First-principles data

When vanadium (V, which isn't a vacancy) on Al's site in In3AlAs4 [P-43m] (an ordered alloy) is calculated with r2SCAN+rVV10 with HSE06 band edges (remark: a charge may not be stable; this method missed its lab check), the q_max (stable charge states) is 1 e and the lowest charge state that is stable is 0.00 e.